PtTe(101) slab [P4_2/mmc], 3.4 Å film by mBEEF => vacuum work function 5.89 eV
Mg2Cd2S3Se(010) slab [Cm], 6.2 Å film by LDA (remark: doubtful: it includes the strain energy of another functional's geometry) => E_surf 0.58 J/m2
Zr3Au3Cu2(10-10) slab [P-62m], 5.9 Å film by r²SCAN => vacuum work function 3.88 eV
LaPdAs [Cmcm] by SevenNet-0 (machine-learned potential) => volume per atom 22.7 Å³/atom
BaMg6AgAu3 [Amm2] by PET-OMAD-S (machine-learned potential) => E_f -0.45 eV per atom
Nb2MnPd [P4/mmm], (110) surface, 8.1 Å film by BLYP => DOS near E_F (about ±0.2 eV) 0.852 states/eV per atom
BaNi2SnSb [P4/nmm], neutral Ba vacancy, 30-atom cell, from the pure elements by r2SCAN+SOC (remark: doubtful: it includes the strain energy of another functional's geometry) => defect formation energy 3.66 eV
delafossite ScCuO2 [R-3m], As substituting for O, 7.14% As by PBEsol => net magnetic moment of the simulation cell (spin only) 1 μB, highest spin moment of any atom 0.162 μB